[DFT-HSE06] Y5SbBi4 (No. 71), (100) facet, 8.8 Å thick film (remark: doubtful: it includes the strain energy of another functional's geometry): surface energy = 1.0 J/m2